Relaxed structures from a DFT study of interstitial O in a stack of monoclinic HfO2(010) between TiN(001) electrodes with 7.5 more O per nm²

They can include metastable forms and reference structures, such as a clean host or a free molecule. Learned potentials proposed many of the starting structures, and made any amorphous part.

A periodic cell (Hf56N60O129Ti60), relaxed in r2SCAN:
305
Lattice="10.59 0 0 3.6134 10.0883 0 0.1705 -0.6816 30.7804" pbc="T T T"
Ti 1.582 4.243 0.032
Ti 3.895 5.969 0.049
Ti 12.762 8.484 0.043
Ti 3.298 1.722 0.164
N 10.1 4.829 0.216
N 5.96 5.48 0.244
N 8.296 7.234 0.159
N 9.587 0.374 0.34
N 1.229 2.165 0.321
N 7.586 3.089 0.333
N 3.597 3.853 0.299
N 12.441 6.374 0.265
N 4.268 7.978 0.341
N 10.714 8.886 0.257
N 6.586 9.703 0.35
N 5.31 1.427 0.356
Ti 10.03 4.717 2.137
Ti 8.326 7.222 2.099
Ti 7.7 3.011 2.237
Ti 9.46 0.491 2.295
N 7.399 0.91 2.257
Ti 5.353 1.332 2.334
Ti 1.182 2.173 2.314
N 12.102 4.277 2.275
N 8.026 5.139 2.294
Ti 5.987 5.535 2.281
N 3.909 5.946 2.308
Ti 12.416 6.376 2.313
N 12.751 8.465 2.324
Ti 10.666 8.9 2.258
Ti 6.605 9.679 2.325
N 0.934 0.046 2.365
N 3.272 1.743 2.35
N 9.746 2.609 2.389
N 5.644 3.442 2.388
Ti 3.621 3.857 2.365
N 10.358 6.798 2.379
N 6.303 7.609 2.385
Ti 4.251 8.036 2.365
N 8.645 9.296 2.362
Ti 12.083 4.288 4.432
Ti 12.727 8.462 4.45
Ti 0.91 0.066 4.483
N 9.446 0.488 4.458
Ti 7.393 0.906 4.47
N 5.34 1.324 4.482
Ti 3.287 1.745 4.457
N 1.214 2.174 4.457
Ti 9.737 2.622 4.458
N 7.705 3.02 4.483
Ti 5.672 3.437 4.49
N 3.584 3.852 4.466
N 10.062 4.698 4.452
Ti 8.04 5.108 4.484
N 5.98 5.524 4.471
Ti 3.905 5.95 4.47
N 12.419 6.376 4.469
Ti 10.359 6.791 4.456
N 8.338 7.202 4.489
Ti 6.317 7.611 4.508
N 4.226 8.048 4.475
N 10.694 8.88 4.457
Ti 8.662 9.278 4.481
N 6.595 9.726 4.483
N 8.653 9.291 6.55
N 0.924 0.068 6.589
Ti 9.434 0.479 6.605
Ti 5.324 1.32 6.646
N 3.262 1.765 6.574
Ti 1.205 2.22 6.614
N 9.754 2.603 6.578
N 5.648 3.435 6.617
Ti 3.558 3.863 6.576
N 12.097 4.29 6.556
N 8.04 5.101 6.561
Ti 5.983 5.523 6.627
N 3.901 5.953 6.634
N 10.374 6.761 6.647
Ti 4.189 8.042 6.575
N 12.755 8.458 6.551
Ti 6.627 9.727 6.626
N 7.386 0.902 6.683
Ti 7.732 2.999 6.682
Ti 12.413 6.365 6.659
N 6.297 7.623 6.665
Ti 10.699 8.889 6.7
Ti 10.073 4.677 6.836
Ti 8.369 7.183 6.803
N 9.476 0.383 8.582
N 5.196 1.439 8.602
N 1.224 2.194 8.589
N 3.541 3.92 8.602
N 4.214 8.046 8.641
N 10.814 8.813 8.604
N 6.582 9.736 8.621
N 7.682 3.013 8.681
N 5.957 5.525 8.677
N 12.442 6.423 8.692
N 8.297 7.072 8.721
Ti 0.898 0.089 8.776
N 10.104 4.665 8.776
Ti 5.636 3.414 8.9
Ti 3.917 5.93 8.892
Ti 6.228 7.66 8.91
Ti 7.478 0.837 9.019
Ti 3.166 1.93 9.17
Ti 10.373 6.878 9.285
Ti 12.799 8.392 9.258
Ti 9.683 2.613 9.494
Ti 12.146 4.141 9.465
Ti 7.988 5.092 9.58
Ti 8.335 9.818 9.685
O 6.431 0.342 10.485
O 1.059 0.38 10.522
O 8.641 1.291 10.598
O 2.728 3.032 10.679
O 5.564 3.296 10.681
O 3.749 0.823 10.786
O 10.894 3.085 10.808
O 3.937 5.867 10.831
O 11.323 7.812 10.791
O 6.053 7.933 10.811
O 9.331 6.175 10.851
O 8.614 3.731 10.968
O 11.973 5.292 10.988
O 13.647 8.413 11.009
O 6.903 5.522 11.071
O 8.55 8.59 11.107
Hf 4.814 9.111 11.931
Hf 10.269 4.712 11.966
Hf 5.171 4.759 11.998
Hf 10.268 9.147 12.041
Hf 12.875 6.802 12.114
Hf 7.589 7.062 12.197
Hf 2.997 1.94 12.377
Hf 8.307 2.098 12.381
O 1.483 0.764 13.05
O 6.804 0.843 13.036
O 4.433 3.254 13.282
O 11.376 5.888 13.273
O 6.105 5.964 13.326
O 9.738 3.271 13.403
O 3.478 5.676 13.449
O 8.739 5.731 13.431
O 11.687 8.347 13.361
O 6.363 8.422 13.395
O 1.844 3.226 13.522
O 7.066 3.335 13.466
O 3.689 8.216 13.452
O 9.039 8.269 13.497
O 9.391 0.817 13.611
O 4.121 0.796 13.689
Hf 5.714 1.95 14.418
Hf 11.028 1.925 14.417
Hf 10.262 6.959 14.533
Hf 4.935 6.999 14.56
Hf 3.069 4.195 14.894
Hf 8.363 4.212 14.884
Hf 7.614 9.249 14.903
Hf 12.9 9.252 14.855
O 10.081 5.189 15.521
O 0.398 0.206 15.562
O 5.703 0.232 15.594
O 4.737 5.291 15.672
O 4.294 2.82 15.947
O 11.496 7.937 15.896
O 1.638 2.823 15.995
O 6.949 2.835 15.971
O 9.601 2.806 16.001
O 6.177 7.884 15.97
O 8.829 7.848 16.058
O 3.503 7.856 16.063
O 8.345 0.249 16.344
O 7.457 5.327 16.309
O 12.688 5.313 16.318
O 3.038 0.234 16.353
Hf 11.015 4.181 17.034
Hf 5.756 4.224 17.058
Hf 4.926 9.271 17.064
Hf 10.243 9.262 17.056
Hf 3.058 1.949 17.477
Hf 8.346 1.952 17.485
Hf 7.541 7.007 17.524
Hf 12.816 7.004 17.503
O 10.607 6.256 17.651
O 1.326 0.89 18.162
O 6.632 0.89 18.175
O 5.856 5.93 18.205
O 4.5 3.33 18.501
O 9.781 3.367 18.532
O 1.863 3.299 18.607
O 7.136 3.345 18.615
O 3.651 8.392 18.558
O 6.3 8.396 18.602
O 8.933 8.429 18.57
O 11.605 8.368 18.613
O 11.448 5.702 18.731
O 3.288 5.904 18.871
O 3.97 0.909 18.975
O 9.273 0.905 18.97
O 8.417 5.953 19.023
Hf 5.706 1.957 19.643
Hf 11.004 1.956 19.646
Hf 4.892 7.003 19.638
Hf 10.102 7.043 19.718
Hf 3.123 4.225 20.066
Hf 8.385 4.217 20.114
Hf 7.566 9.281 20.082
Hf 12.873 9.268 20.09
O 0.399 0.234 20.76
O 5.681 0.246 20.778
O 4.805 5.309 20.814
O 10.019 5.334 20.902
O 1.674 2.84 21.127
O 6.964 2.835 21.138
O 6.153 7.879 21.124
O 11.431 7.891 21.139
O 4.32 2.842 21.17
O 9.621 2.825 21.171
O 3.501 7.887 21.217
O 8.797 7.897 21.209
O 7.421 5.295 21.541
O 12.733 5.311 21.478
O 3.028 0.241 21.56
O 8.331 0.243 21.56
Hf 5.751 4.229 22.239
Hf 11.048 4.222 22.221
Hf 4.931 9.263 22.25
Hf 10.226 9.285 22.265
Hf 3.056 1.951 22.663
Hf 8.354 1.95 22.678
Hf 7.529 7.014 22.68
Hf 12.832 7.001 22.675
O 1.334 0.888 23.377
O 6.633 0.892 23.409
O 5.885 5.895 23.489
O 11.201 5.876 23.465
O 4.485 3.348 23.689
O 9.778 3.349 23.673
O 6.329 8.403 23.733
O 8.973 8.401 23.741
O 1.828 3.324 23.762
O 7.113 3.326 23.772
O 3.678 8.4 23.778
O 11.623 8.387 23.756
O 3.269 5.92 24.043
O 8.576 5.921 24.023
O 3.983 0.916 24.147
O 9.264 0.893 24.143
Hf 10.972 1.962 24.83
Hf 4.909 7.036 24.849
Hf 10.213 7.003 24.817
Hf 5.675 1.975 24.866
Hf 3.052 4.227 25.169
Hf 8.328 4.262 25.172
Hf 7.54 9.297 25.303
Hf 12.854 9.268 25.316
O 5.554 0.321 26.118
O 10.83 0.336 26.052
O 9.538 2.953 26.226
O 11.495 7.883 26.249
O 6.141 8.001 26.213
O 1.623 2.801 26.334
O 6.896 2.878 26.337
O 4.298 3.013 26.282
O 9.822 5.494 26.269
O 4.494 5.554 26.296
O 8.827 7.938 26.301
O 7.197 5.348 26.41
O 12.465 5.259 26.4
O 3.545 7.971 26.454
O 8.143 0.286 26.689
O 2.879 0.379 26.666
Hf 10.253 9.118 27.333
Hf 4.988 9.286 27.355
Hf 10.982 4.161 27.524
Hf 5.704 4.415 27.596
Hf 8.309 2.072 27.677
Hf 2.815 6.457 27.731
Hf 8.298 6.506 27.745
Hf 3.169 2.113 27.793
O 10.026 2.626 28.614
O 4.929 2.809 28.713
O 11.666 5.699 28.651
O 6.597 5.923 28.719
O 9.952 7.488 28.746
O 0.618 0.306 28.946
O 1.927 3.29 28.912
O 7.254 3.405 28.917
O 9.241 5.044 28.858
O 4.046 5.348 28.898
O 7.674 8.133 28.906
O 13.006 7.922 29.045
O 5.249 8.183 29.047
O 6.318 -0.162 29.12
O 3.309 0.75 29.197
O 8.528 0.79 29.235
Ti 10.234 1.403 30.042
Ti 10.579 6.129 30.139
Ti 8.885 8.606 30.222
Ti 6.424 7.076 30.25
Ti 8.199 4.34 30.429
Ti 5.77 2.827 30.462
Ti 4.811 9.286 30.557
Ti 7.479 0.291 30.697

A periodic cell (Hf56N60O129Ti60), relaxed in r2SCAN:
305
Lattice="10.59 0 0 3.6134 10.0883 0 0.1705 -0.6816 30.7804" pbc="T T T"
Ti 1.6 4.24 0
Ti 3.907 5.963 0.028
Ti 12.782 8.477 0.033
Ti 3.32 1.729 0.151
N 10.122 4.833 0.212
N 5.977 5.478 0.238
N 8.302 7.235 0.156
N 9.609 0.364 0.336
N 1.246 2.169 0.319
N 7.606 3.082 0.329
N 3.612 3.853 0.294
N 12.464 6.368 0.266
N 4.29 7.975 0.335
N 10.735 8.88 0.255
N 6.601 9.704 0.346
N 5.329 1.436 0.354
Ti 10.052 4.714 2.122
Ti 8.347 7.218 2.095
Ti 7.722 3.007 2.226
Ti 10.689 8.895 2.249
Ti 9.481 0.482 2.289
N 7.42 0.904 2.256
Ti 5.375 1.329 2.326
N 3.292 1.741 2.35
Ti 1.2 2.17 2.298
N 12.121 4.272 2.278
N 8.047 5.134 2.288
Ti 6.007 5.526 2.269
N 3.931 5.942 2.304
Ti 12.438 6.375 2.309
N 12.773 8.459 2.321
Ti 6.625 9.68 2.311
N 0.956 0.044 2.365
N 9.769 2.603 2.388
N 5.666 3.44 2.384
Ti 3.642 3.857 2.361
N 10.379 6.795 2.38
N 6.325 7.607 2.383
Ti 4.271 8.029 2.357
N 8.667 9.294 2.36
Ti 12.102 4.287 4.434
N 10.085 4.693 4.447
Ti 0.932 0.062 4.478
N 9.47 0.482 4.462
Ti 7.419 0.899 4.47
N 5.363 1.319 4.481
Ti 3.307 1.741 4.455
N 1.237 2.168 4.456
Ti 9.76 2.615 4.458
N 7.73 3.012 4.481
Ti 5.697 3.428 4.484
N 3.606 3.849 4.46
Ti 8.068 5.104 4.482
N 6.003 5.522 4.467
Ti 3.926 5.945 4.458
N 12.442 6.369 4.468
Ti 10.38 6.787 4.455
N 8.36 7.197 4.481
Ti 6.343 7.607 4.494
N 4.251 8.042 4.475
Ti 12.75 8.457 4.451
N 10.717 8.876 4.456
Ti 8.687 9.275 4.482
N 6.618 9.719 4.482
N 12.12 4.282 6.543
N 8.068 5.091 6.548
N 12.783 8.448 6.547
N 8.678 9.286 6.546
N 0.949 0.06 6.593
Ti 9.469 0.465 6.618
N 3.281 1.76 6.56
Ti 1.229 2.207 6.638
N 9.782 2.595 6.569
N 5.674 3.432 6.608
Ti 3.579 3.863 6.571
Ti 6.002 5.518 6.634
N 3.924 5.952 6.614
N 10.4 6.753 6.646
N 6.324 7.618 6.643
Ti 4.215 8.033 6.582
Ti 6.643 9.725 6.645
N 7.414 0.893 6.686
Ti 5.347 1.317 6.659
Ti 7.762 2.992 6.69
Ti 12.441 6.362 6.661
Ti 10.726 8.881 6.726
Ti 8.392 7.173 6.827
Ti 10.106 4.666 6.861
N 9.509 0.37 8.611
N 5.18 1.466 8.591
N 1.252 2.183 8.607
N 3.559 3.929 8.59
N 5.962 5.527 8.647
N 4.246 8.033 8.642
N 10.875 8.801 8.606
N 6.607 9.72 8.618
N 7.711 2.995 8.676
N 12.467 6.396 8.713
N 8.32 7.029 8.713
Ti 0.926 0.076 8.836
N 10.172 4.641 8.789
Ti 5.681 3.41 8.886
Ti 3.951 5.923 8.943
Ti 7.542 0.838 9.036
Ti 6.249 7.668 8.963
Ti 3.16 2.003 9.187
Ti 10.404 6.892 9.312
Ti 12.83 8.366 9.318
Ti 12.153 4.238 9.53
Ti 9.73 2.613 9.578
Ti 8.021 5.108 9.641
Ti 4.709 -0.201 9.751
O 6.456 0.354 10.456
O 1.103 0.343 10.562
O 8.657 1.323 10.642
O 5.633 3.304 10.648
O 2.745 3.067 10.683
O 3.749 0.873 10.809
O 3.966 5.816 10.806
O 9.385 6.165 10.839
O 11.358 7.828 10.8
O 6.075 7.963 10.775
O 10.921 3.092 10.87
O 8.644 3.748 10.974
O 11.996 5.311 11.043
O 6.944 5.539 11.041
O 13.69 8.378 11.035
O 8.608 8.587 11.049
Hf 5.169 4.71 12.035
Hf 10.273 4.729 12.054
Hf 4.84 9.078 12.06
Hf 10.301 9.179 12.06
Hf 12.908 6.844 12.247
Hf 7.595 7.124 12.212
Hf 2.872 1.949 12.412
Hf 8.231 2.173 12.431
O 6.736 0.891 13.006
O 1.384 0.761 13.091
O 5.911 6.205 13.082
O 4.324 3.253 13.251
O 11.353 5.936 13.306
O 6.478 8.551 13.305
O 6.921 3.444 13.414
O 8.701 5.794 13.397
O 11.712 8.382 13.375
O 1.696 3.247 13.5
O 9.614 3.339 13.464
O 3.436 5.62 13.483
O 3.723 8.156 13.511
O 9.058 8.332 13.459
O 9.305 0.855 13.644
O 4.03 0.851 13.7
Hf 5.624 1.987 14.411
Hf 10.907 1.972 14.481
Hf 10.226 7.028 14.558
Hf 4.972 6.802 14.767
Hf 2.93 4.176 14.94
Hf 7.559 9.301 14.927
Hf 12.897 9.276 14.915
Hf 8.217 4.381 14.985
O 9.992 5.308 15.549
O 6.706 5.707 15.471
O 0.35 0.245 15.596
O 5.672 0.242 15.556
O 4.247 2.809 15.908
O 6.892 2.826 15.923
O 4.38 5.28 15.906
O 11.439 7.945 15.943
O 9.572 2.81 16.002
O 1.578 2.85 16.019
O 8.768 7.844 16.01
O 6.111 8.039 15.957
O 3.471 7.878 16.085
O 12.495 5.356 16.243
O 3.009 0.314 16.363
O 8.316 0.279 16.361
Hf 5.78 4.238 17.034
Hf 10.871 4.245 17.052
O 8.056 4.795 17.06
Hf 4.908 9.303 17.093
Hf 10.198 9.312 17.061
Hf 7.546 6.786 17.387
Hf 3.008 2.001 17.488
Hf 8.293 2.031 17.485
Hf 12.755 6.986 17.489
O 6.575 0.921 18.149
O 5.786 5.944 18.125
O 1.309 0.935 18.191
O 10.968 5.977 18.166
O 4.438 3.359 18.47
O 8.944 8.418 18.525
O 9.727 3.336 18.595
O 1.771 3.401 18.615
O 3.637 8.411 18.576
O 6.277 8.373 18.587
O 11.586 8.396 18.596
O 7.021 3.292 18.72
O 3.124 5.948 18.93
O 3.924 0.916 18.979
O 9.227 0.913 18.962
O 8.31 6.097 19.183
Hf 10.957 1.974 19.648
Hf 4.875 7.022 19.613
Hf 5.648 1.956 19.653
Hf 10.121 7.04 19.665
Hf 3.082 4.231 20.049
Hf 7.558 9.231 20.016
Hf 8.356 4.25 20.075
Hf 12.853 9.28 20.062
O 5.679 0.229 20.748
O 4.833 5.289 20.743
O 10.954 0.243 20.768
O 10.112 5.294 20.775
O 1.654 2.829 21.13
O 6.136 7.855 21.112
O 11.429 7.881 21.131
O 4.289 2.845 21.168
O 6.929 2.825 21.182
O 9.587 2.846 21.197
O 3.5 7.88 21.214
O 8.786 7.912 21.238
O 3.024 0.215 21.542
O 12.759 5.288 21.53
O 8.313 0.239 21.568
O 7.463 5.261 21.608
Hf 5.733 4.235 22.218
Hf 11.032 4.222 22.202
Hf 4.919 9.261 22.217
Hf 10.204 9.284 22.237
Hf 3.038 1.931 22.631
Hf 8.322 1.959 22.654
Hf 7.521 7.024 22.66
Hf 12.816 7.011 22.652
O 1.318 0.88 23.366
O 6.603 0.887 23.405
O 11.162 5.885 23.44
O 5.851 5.902 23.472
O 4.469 3.349 23.683
O 9.764 3.363 23.684
O 6.313 8.404 23.73
O 1.81 3.315 23.76
O 7.088 3.323 23.795
O 3.662 8.409 23.772
O 8.961 8.413 23.758
O 11.606 8.386 23.758
O 8.552 5.942 24.047
O 9.243 0.905 24.149
O 3.239 5.938 24.063
O 3.962 0.922 24.153
Hf 5.664 1.969 24.845
Hf 10.96 1.956 24.804
Hf 4.897 7.044 24.825
Hf 10.205 7.013 24.801
Hf 3.044 4.223 25.133
Hf 8.325 4.259 25.146
Hf 7.536 9.289 25.28
Hf 12.845 9.27 25.29
O 10.823 0.335 26.045
O 5.544 0.323 26.12
O 9.531 2.959 26.233
O 6.134 7.998 26.207
O 1.612 2.79 26.336
O 4.292 3.031 26.284
O 9.819 5.5 26.28
O 4.485 5.567 26.306
O 8.819 7.938 26.307
O 11.489 7.885 26.25
O 6.879 2.871 26.351
O 12.458 5.245 26.392
O 7.193 5.338 26.407
O 3.533 7.973 26.448
O 8.138 0.288 26.689
O 2.874 0.373 26.667
Hf 10.247 9.121 27.316
Hf 4.978 9.28 27.329
Hf 10.977 4.156 27.492
Hf 5.7 4.401 27.56
Hf 8.305 2.071 27.658
Hf 2.82 6.448 27.697
Hf 8.299 6.495 27.721
Hf 3.169 2.103 27.764
O 10.024 2.63 28.619
O 11.671 5.684 28.649
O 4.937 2.802 28.706
O 6.594 5.919 28.709
O 9.956 7.48 28.747
O 0.638 0.309 28.939
O 1.935 3.279 28.91
O 7.258 3.402 28.925
O 9.24 5.043 28.862
O 4.041 5.344 28.9
O 7.683 8.122 28.904
O 13.022 7.904 29.043
O 5.264 8.192 29.042
O 6.332 -0.177 29.124
O 3.33 0.753 29.196
O 8.541 0.784 29.231
Ti 10.246 1.398 30.016
Ti 10.59 6.129 30.11
Ti 6.438 7.054 30.229
Ti 8.891 8.592 30.21
Ti 5.791 2.828 30.437
Ti 8.216 4.333 30.422
Ti 4.837 9.279 30.544
Ti 7.493 0.282 30.685

A periodic cell (Hf56N60O129Ti60), relaxed in r2SCAN:
305
Lattice="10.59 0 0 3.6134 10.0883 0 0.1705 -0.6816 30.7804" pbc="T T T"
Ti 3.89 5.973 0.014
Ti 12.766 8.487 0.033
Ti 3.308 1.736 0.15
N 10.11 4.844 0.217
N 5.963 5.492 0.241
N 8.284 7.243 0.161
N 9.603 0.368 0.339
N 1.234 2.18 0.323
N 7.585 3.092 0.336
N 3.597 3.863 0.302
N 12.454 6.375 0.274
N 4.277 7.98 0.34
N 10.724 8.889 0.26
N 5.316 1.446 0.356
N 6.587 9.713 0.351
Ti 10.04 4.723 2.12
Ti 8.332 7.227 2.096
Ti 7.707 3.017 2.228
Ti 9.468 0.491 2.286
N 7.406 0.914 2.259
Ti 5.359 1.339 2.329
Ti 1.189 2.178 2.302
N 12.106 4.282 2.287
N 8.033 5.143 2.294
Ti 5.991 5.537 2.272
N 3.916 5.95 2.314
Ti 12.425 6.382 2.308
N 12.758 8.467 2.326
Ti 10.675 8.903 2.251
Ti 6.611 9.688 2.312
N 0.941 0.052 2.372
N 3.278 1.75 2.354
N 9.755 2.612 2.394
N 5.651 3.45 2.39
Ti 3.626 3.868 2.364
N 10.365 6.803 2.385
N 6.31 7.615 2.391
Ti 4.257 8.037 2.361
N 8.652 9.302 2.365
Ti 12.087 4.295 4.441
Ti 0.918 0.07 4.484
N 9.453 0.491 4.462
Ti 7.401 0.909 4.473
N 5.348 1.328 4.484
Ti 3.294 1.748 4.46
N 1.222 2.178 4.459
Ti 9.744 2.625 4.461
N 7.714 3.022 4.486
Ti 5.681 3.439 4.488
N 3.59 3.857 4.465
N 10.069 4.701 4.455
Ti 8.05 5.113 4.485
N 5.987 5.53 4.472
Ti 3.912 5.954 4.469
N 12.427 6.378 4.471
Ti 10.365 6.794 4.458
N 8.345 7.205 4.487
Ti 6.328 7.613 4.5
N 4.235 8.05 4.477
Ti 12.734 8.467 4.455
N 10.701 8.885 4.459
Ti 8.671 9.283 4.484
N 6.603 9.728 4.486
N 0.934 0.07 6.593
Ti 9.446 0.479 6.617
N 3.269 1.767 6.569
Ti 1.214 2.22 6.634
N 9.763 2.605 6.579
N 5.657 3.44 6.616
Ti 3.567 3.87 6.581
N 12.104 4.292 6.55
N 8.05 5.103 6.556
Ti 5.989 5.525 6.639
N 3.908 5.958 6.623
N 10.381 6.763 6.648
Ti 4.199 8.04 6.58
N 12.765 8.457 6.552
N 8.661 9.294 6.551
Ti 6.634 9.729 6.646
N 7.396 0.904 6.688
Ti 5.332 1.327 6.662
Ti 7.741 3.003 6.695
Ti 12.423 6.37 6.668
N 6.309 7.625 6.652
Ti 10.708 8.889 6.719
Ti 8.375 7.184 6.83
Ti 10.084 4.679 6.853
N 9.488 0.37 8.594
N 5.189 1.457 8.605
N 1.238 2.197 8.597
N 3.543 3.929 8.601
N 4.228 8.046 8.642
N 10.841 8.812 8.607
N 6.591 9.724 8.623
N 7.69 3.015 8.684
N 5.955 5.534 8.66
N 12.45 6.413 8.706
N 8.305 7.055 8.727
Ti 0.905 0.083 8.802
N 10.137 4.663 8.787
Ti 5.651 3.419 8.908
Ti 3.932 5.935 8.93
Ti 7.501 0.839 9.039
Ti 6.232 7.671 8.967
Ti 3.154 1.973 9.191
Ti 10.381 6.886 9.312
Ti 12.809 8.387 9.289
Ti 9.705 2.635 9.536
Ti 12.146 4.202 9.515
Ti 7.998 5.1 9.638
Ti 8.328 9.851 9.741
O 6.443 0.333 10.481
O 1.081 0.384 10.533
O 8.648 1.314 10.606
O 2.731 3.046 10.688
O 5.578 3.326 10.668
O 3.743 0.849 10.796
O 10.908 3.108 10.832
O 3.97 5.868 10.794
O 11.319 7.827 10.804
O 6.051 7.953 10.806
O 9.351 6.174 10.86
O 8.633 3.744 10.976
O 11.982 5.318 11.025
O 13.651 8.425 11.011
O 6.912 5.546 11.06
O 8.554 8.592 11.102
Hf 10.279 4.733 12.034
Hf 5.15 4.757 12.049
Hf 4.816 9.125 11.99
Hf 10.266 9.149 12.084
Hf 12.863 6.853 12.196
Hf 7.599 7.07 12.246
Hf 2.947 1.933 12.417
Hf 8.304 2.1 12.416
O 6.784 0.853 13.022
O 1.435 0.761 13.086
O 4.401 3.232 13.248
O 11.373 5.904 13.334
O 6.101 6.004 13.29
O 9.725 3.282 13.419
O 7.04 3.355 13.438
O 3.467 5.639 13.356
O 8.749 5.724 13.434
O 3.682 8.183 13.443
O 6.372 8.448 13.366
O 11.69 8.364 13.39
O 1.794 3.218 13.529
O 9.035 8.263 13.5
O 9.363 0.825 13.645
O 4.094 0.791 13.678
Hf 5.679 1.959 14.419
Hf 10.987 1.961 14.519
Hf 4.949 7.005 14.602
Hf 10.241 6.982 14.621
Hf 2.997 4.207 14.901
Hf 8.335 4.199 14.913
Hf 7.604 9.262 14.949
Hf 12.903 9.268 14.919
O 4.73 5.211 15.483
O 0.375 0.227 15.604
O 5.695 0.243 15.584
O 10.026 5.28 15.658
O 4.238 2.819 15.936
O 6.91 2.817 15.931
O 6.205 7.924 15.922
O 9.524 2.818 15.979
O 3.553 7.878 16.033
O 11.495 7.897 15.97
O 1.565 2.899 16.053
O 8.825 7.878 16.082
O 7.347 5.322 16.214
O 3.022 0.289 16.338
O 8.321 0.252 16.338
O 12.726 5.373 16.279
Hf 5.673 4.207 16.993
Hf 4.972 9.262 17.11
Hf 10.236 9.275 17.071
Hf 10.955 4.346 17.197
Hf 3.003 1.976 17.509
Hf 8.34 1.958 17.513
Hf 7.532 6.863 17.588
Hf 12.969 6.999 17.568
O 5.543 6.058 17.807
O 1.325 0.906 18.183
O 6.626 0.903 18.177
O 9.09 5.682 18.286
O 11.462 5.899 18.395
O 4.457 3.347 18.495
O 9.767 3.258 18.533
O 7.091 3.399 18.539
O 3.728 8.386 18.585
O 8.994 8.359 18.597
O 11.657 8.396 18.57
O 6.347 8.461 18.563
O 1.821 3.354 18.659
O 3.971 0.903 18.967
O 9.274 0.854 18.958
O 3.305 5.93 19.005
Hf 5.687 1.97 19.639
O 7.167 6.196 19.553
Hf 5.101 6.892 19.632
Hf 10.262 7.025 19.58
Hf 10.966 1.967 19.669
Hf 8.295 4.514 19.921
Hf 3.116 4.229 20.091
Hf 7.603 9.241 20.073
Hf 12.937 9.241 20.086
O 10.053 5.359 20.748
O 0.398 0.242 20.79
O 5.7 0.241 20.751
O 4.879 5.25 20.83
O 6.941 2.825 21.104
O 11.498 7.876 21.102
O 1.661 2.837 21.158
O 4.309 2.823 21.178
O 9.618 2.865 21.162
O 6.184 7.923 21.184
O 8.853 7.884 21.228
O 3.562 7.868 21.251
O 12.737 5.297 21.516
O 3.049 0.246 21.554
O 8.35 0.233 21.552
O 7.589 5.153 21.777
Hf 10.999 4.237 22.165
Hf 4.948 9.257 22.238
Hf 10.246 9.274 22.219
Hf 5.797 4.198 22.258
Hf 3.05 1.946 22.642
Hf 8.353 1.986 22.584
Hf 7.566 7.005 22.65
Hf 12.849 7.007 22.647
O 1.349 0.885 23.39
O 6.619 0.885 23.372
O 11.157 5.897 23.421
O 5.882 5.893 23.491
O 4.49 3.343 23.703
O 9.771 3.382 23.673
O 11.641 8.389 23.747
O 1.809 3.339 23.765
O 7.114 3.283 23.807
O 3.696 8.414 23.8
O 6.347 8.392 23.758
O 8.997 8.419 23.753
O 9.261 0.921 24.122
O 3.262 5.936 24.064
O 8.563 5.977 24.113
O 3.982 0.919 24.165
Hf 5.691 1.94 24.833
Hf 10.97 1.967 24.786
Hf 4.93 7.04 24.829
Hf 10.234 7.02 24.8
Hf 3.059 4.224 25.126
Hf 8.34 4.26 25.132
Hf 7.559 9.279 25.275
Hf 12.873 9.288 25.271
O 10.845 0.348 26.041
O 5.577 0.315 26.121
O 9.54 2.966 26.232
O 6.161 7.99 26.232
O 1.622 2.791 26.343
O 4.304 3.038 26.295
O 9.833 5.504 26.298
O 4.491 5.575 26.322
O 8.846 7.944 26.314
O 11.521 7.89 26.253
O 6.88 2.868 26.36
O 12.466 5.248 26.39
O 7.202 5.324 26.411
O 3.552 7.987 26.457
O 8.162 0.296 26.691
O 2.898 0.373 26.667
Hf 10.276 9.121 27.317
Hf 4.996 9.284 27.321
Hf 10.983 4.158 27.478
Hf 5.705 4.384 27.543
Hf 8.309 2.079 27.651
Hf 2.82 6.463 27.681
Hf 8.297 6.499 27.707
Hf 3.171 2.104 27.753
O 10.026 2.64 28.623
O 11.67 5.684 28.65
O 4.931 2.805 28.72
O 6.588 5.92 28.707
O 9.953 7.482 28.751
O 0.633 0.304 28.937
O 1.938 3.279 28.916
O 7.256 3.408 28.93
O 9.23 5.054 28.87
O 4.024 5.357 28.91
O 7.676 8.122 28.905
O 13.004 7.907 29.047
O 5.259 8.194 29.045
O 6.327 -0.177 29.128
O 3.316 0.757 29.2
O 8.531 0.8 29.239
Ti 10.246 1.395 30.001
Ti 10.584 6.129 30.097
Ti 6.432 7.042 30.219
Ti 8.883 8.596 30.203
Ti 5.78 2.84 30.441
Ti 8.207 4.343 30.42
Ti 4.833 9.273 30.544
Ti 7.479 0.295 30.687
Ti 1.761 3.559 30.77
